Q: What does r2SCAN with a full core hole give for an O atom (neighbours Ga at 1.83 Å (which has 4 O), Zn at 1.95 Å (5 O), Zn at 1.98 Å (4 O)) in amorphous-phase InGaZnO<sub>4</sub> (lower-energy rearrangement of defect-free quenched sample 8, with a broadening of 1 eV, photon energies calibrated to the peak measured for ZnO) (remark: not checked against measurements; a learned potential made the glass)?
A: The X-ray absorption cross-section σ at O K-edge peak 1 of 4 is 1.11 Mb, the peak absorption cross section at the oxygen K edge (2nd peak out of 4) is 0.59 Mb, the O K-edge XAS peak height (absolute cross section, 3rd of 4 peaks) is 0.50 Mb and the peak absorption cross section σ<sub>peak</sub> at the oxygen K edge (4th peak out of 4) is 0.36 Mb.